Formula	System	Theory	Remark	Result
amorphous In-Ga-Zn-O (In:Ga:Zn = 2:1:3)	Zn atom (bonded to 4 O at 1.90 to 2.06 Å) (the lower in coupling of 2 such), defect-free, melt-quenched sample 5	HSE06 on r2SCAN geometries	such values missed their lab check; a learned potential made the glass	C_Q (e²qQ/h) of ⁶⁷Zn 19.0 MHz
a-Ga-Zn-O (cation ratio Ga:Zn = 5:1)	Zn atom (bonded to 4 O at 1.89 to 2.01 Å) (the lower in coupling of 2 such), defect-free, melt-quenched sample 5	HSE06 on r2SCAN geometries	such values missed their lab check; a learned potential made the glass	C_Q (e²qQ/h) of ⁶⁷Zn -26.3 MHz
amorphous In-Zn oxide (In:Zn = 1:5)	Zn atom (bonded to 4 O; 2.92 Å from the defect) at an O vacancy (charge +2; the missing O was bonded to 2 In and 2 Zn; nearest metals Zn at 2.3 Å, Zn at 2.4 Å, In at 2.4 Å, In at 2.7 Å and Zn at 2.9 Å)	r2SCAN	such values missed their lab check; a learned potential made the glass	C_Q (e²qQ/h) of ⁶⁷Zn -15.3 MHz; ηQ 0.60
amorphous InGaZnO₄ cooled from the melt at 270 K/ps	Zn atom (bonded to 4 O; 3.18 Å from the defect) at interstitial H (charge +1; as a hydroxyl; nearest metals Zn at 2.3 Å, Zn at 2.6 Å, In at 2.7 Å, Ga at 2.7 Å and Zn at 2.7 Å)	r2SCAN	such values missed their lab check; a learned potential made the glass	C_Q (e²qQ/h) of ⁶⁷Zn 25.9 MHz; ηQ 0.49
a-In-Zn-O (cation ratio In:Zn = 2:1)	Zn atom (bonded to 5 O; 3.82 Å from the defect) at interstitial H (charge -1; as a hydroxyl; nearest metals In at 2.4 Å, In at 2.5 Å, In at 2.6 Å, Zn at 2.6 Å and In at 2.9 Å)	LAK on r2SCAN geometries	such values missed their lab check; a learned potential made the glass; the structure isn't a minimum in HSE06; it may ionize in a larger cell; metals trap two of the electrons, and in HSE06 such forms are almost never as stable as charge +1; includes a lasting rearrangement of the glass	C_Q (e²qQ/h) of ⁶⁷Zn 27.8 MHz
a-In-Zn-O (cation ratio In:Zn = 1:3)	Zn atom (bonded to 4 O; 2.84 Å from the defect) at an O vacancy with one H 2.5 Å away (charge -1; as H on metal; the missing O was bonded to 1 In and 3 Zn; the metals nearest to the vacant site are Zn at 1.5 Å, Zn at 1.7 Å, In at 2.1 Å, Zn at 2.1 Å and Zn at 3.1 Å)	LAK on r2SCAN geometries	such values missed their lab check; a learned potential made the glass; it may ionize in a larger cell; metals trap two of the electrons, and in HSE06 such forms are almost never as stable as charge +1; the sign means little, as η is near 1	C_Q (e²qQ/h) of ⁶⁷Zn 18.3 MHz
a-Ga-Zn-O (cation ratio Ga:Zn = 1:2)	Zn atom (bonded to 4 O; 3.50 Å from the defect) at an O vacancy (charge +2; the missing O was bonded to 1 Ga and 2 Zn; nearest metals Zn at 2.4 Å, Ga at 2.4 Å, Zn at 3.0 Å, Zn at 3.2 Å and Zn at 3.5 Å)	r2SCAN	such values missed their lab check; a learned potential made the glass; the sign means little, as η is near 1	C_Q (e²qQ/h) of ⁶⁷Zn 31.5 MHz; ηQ 0.92
amorphous In-Ga-Zn-O (In:Ga:Zn = 5:1:6)	Zn atom (bonded to 5 O at 2.03 to 2.08 Å) (the lower in coupling of 2 such), defect-free, melt-quenched sample 5	HSE06 on r2SCAN geometries	such values missed their lab check; a learned potential made the glass	C_Q (e²qQ/h) of ⁶⁷Zn -10.2 MHz
amorphous In-Ga-Zn oxide (In:Ga:Zn = 5:1:3)	Zn atom (neighbours O at 1.87, 1.94, 2.05 and 2.14 Å; nearest metal Zn at 2.78 Å; 2.74 Å from the defect) at an O vacancy (charge +2; the missing O was bonded to 2 In and 2 Zn; nearest metals In at 2.3 Å, In at 2.5 Å, Zn at 2.5 Å, Zn at 2.7 Å and Zn at 2.8 Å)	HSE06 on r2SCAN geometries	such values missed their lab check; a learned potential made the glass; includes a lasting rearrangement of the glass; the sign means little, as η is near 1	C_Q (e²qQ/h) of ⁶⁷Zn -33.3 MHz; ηQ 0.87
amorphous Ga-Zn oxide (Ga:Zn = 1:1)	Zn atom (bonded to 4 O; 3.13 Å from the defect) at an O vacancy holding one H (charge +1; as H on metal; the missing O was bonded to 2 Ga and 1 Zn; nearest metals Ga at 1.6 Å, Ga at 2.0 Å, Zn at 2.5 Å, Zn at 3.1 Å and Zn at 3.3 Å)	LAK on r2SCAN geometries	such values missed their lab check; a learned potential made the glass	C_Q (e²qQ/h) of ⁶⁷Zn 23.8 MHz
amorphous In-Ga-Zn-O (In:Ga:Zn = 1:1:2)	Zn atom (bonded to 4 O; 3.89 Å from the defect) at an O vacancy holding two H (charge 0; as two H on metals; the missing O was bonded to 1 In, 1 Ga and 2 Zn; nearest metals In at 2.1 Å, Zn at 2.1 Å, Zn at 2.1 Å, Ga at 2.5 Å and Zn at 3.4 Å)	r2SCAN	such values missed their lab check; a learned potential made the glass	C_Q (e²qQ/h) of ⁶⁷Zn 22.7 MHz; ηQ 0.62
a-In-Zn-O (cation ratio In:Zn = 1:1)	Zn atom (bonded to 4 O; 3.28 Å from the defect) at an O vacancy holding two H (charge +2; as one H on metal and a hydroxyl; the missing O was bonded to 3 In; nearest metals In at 1.9 Å, In at 2.3 Å, In at 2.7 Å, Zn at 3.3 Å and Zn at 3.4 Å)	r2SCAN	such values missed their lab check; a learned potential made the glass; includes a lasting rearrangement of the glass	C_Q (e²qQ/h) of ⁶⁷Zn 31.8 MHz; ηQ 0.75
amorphous In-Ga-Zn-O (In:Ga:Zn = 3:2:1)	Zn atom (neighbours O at 1.88, 1.92, 2.12 and 2.16 Å; nearest metal Ga at 3.04 Å; 2.79 Å from the defect) at interstitial H (charge +1; as a hydroxyl; nearest metals In at 2.5 Å, Zn at 2.5 Å, Zn at 2.8 Å, In at 2.9 Å and In at 3.0 Å)	HSE06 on r2SCAN geometries	such values missed their lab check; a learned potential made the glass	C_Q (e²qQ/h) of ⁶⁷Zn 53.7 MHz; ηQ 0.68
amorphous In-Ga-Zn-O (In:Ga:Zn = 1:3:6)	Zn atom (bonded to 4 O; 3.14 Å from the defect) at interstitial H (charge -1; as a hydroxyl; nearest metals Zn at 2.4 Å, Ga at 2.4 Å, Ga at 2.6 Å, Ga at 2.8 Å and Zn at 3.1 Å)	HSE06 on r2SCAN geometries	such values missed their lab check; a learned potential made the glass; metals trap two of the electrons, and in HSE06 such forms are almost never as stable as charge +1	C_Q (e²qQ/h) of ⁶⁷Zn -14.5 MHz
a-Ga-Zn-O (cation ratio Ga:Zn = 1:5)	Zn atom (bonded to 4 O; 3.60 Å from the defect) at an O vacancy holding one H (charge +1; as H on metal; the missing O was bonded to 1 Ga and 2 Zn; nearest metals Ga at 1.8 Å, Zn at 1.9 Å, Zn at 2.4 Å, Zn at 3.3 Å and Zn at 3.6 Å)	HSE06 on r2SCAN geometries	such values missed their lab check; a learned potential made the glass	C_Q (e²qQ/h) of ⁶⁷Zn 17.3 MHz
a-In-Zn-O (cation ratio In:Zn = 1:2)	Zn atom (bonded to 4 O at 1.90 to 2.15 Å), defect-free, melt-quenched sample 5	r2SCAN	such values missed their lab check; a learned potential made the glass	C_Q (e²qQ/h) of ⁶⁷Zn 29.6 MHz; ηQ 0.70
amorphous In-Ga-Zn oxide (In:Ga:Zn = 1:3:2)	Zn atom (bonded to 4 O and 1 H; to 4 O without the defect; 1.53 Å from the defect) at an O vacancy holding two H (charge +2; as one H on metal and a hydroxyl; the missing O was bonded to 2 Ga and 2 Zn; nearest metals Zn at 1.5 Å, Ga at 1.9 Å, Zn at 2.2 Å, Ga at 2.3 Å and Ga at 3.3 Å)	HSE06 on r2SCAN geometries	such values missed their lab check; a learned potential made the glass	C_Q (e²qQ/h) of ⁶⁷Zn -20.2 MHz
amorphous In-Ga-Zn-O (In:Ga:Zn = 1:2:1)	Zn atom (bonded to 4 O at 1.89 to 2.00 Å), defect-free, melt-quenched sample 7	r2SCAN	such values missed their lab check; a learned potential made the glass	C_Q (e²qQ/h) of ⁶⁷Zn 38.5 MHz; ηQ 0.41
amorphous In-Ga-Zn-O (In:Ga:Zn = 2:3:1)	Zn atom (bonded to 4 O; 3.25 Å from the defect) at an O vacancy holding one H (charge +1; as H on metal; the missing O was bonded to 3 In; nearest metals In at 2.0 Å, In at 2.1 Å, In at 2.4 Å, Ga at 3.1 Å and Zn at 3.3 Å)	HSE06 on r2SCAN geometries	such values missed their lab check; a learned potential made the glass	C_Q (e²qQ/h) of ⁶⁷Zn 26.7 MHz
amorphous In-Ga-Zn-O (In:Ga:Zn = 3:1:1)	Zn atom (neighbours O at 2.00, 2.02, 2.05 and 2.11 Å; H at 1.72 Å; nearest metal In at 2.81 Å; 1.72 Å from the defect) at interstitial H (charge -1; as H on metal; nearest metals Zn at 1.7 Å, In at 1.8 Å, Zn at 2.8 Å, Ga at 3.1 Å and In at 3.2 Å)	r2SCAN	such values missed their lab check; a learned potential made the glass; usually not the lowest form at this charge; the sign means little, as η is near 1	C_Q (e²qQ/h) of ⁶⁷Zn -9.6 MHz; ηQ 0.89
a-In-Zn-O (cation ratio In:Zn = 5:1)	Zn atom (bonded to 4 O at 1.92 to 2.09 Å), defect-free, melt-quenched sample 3	HSE06 on r2SCAN geometries	such values missed their lab check; a learned potential made the glass	C_Q (e²qQ/h) of ⁶⁷Zn 23.6 MHz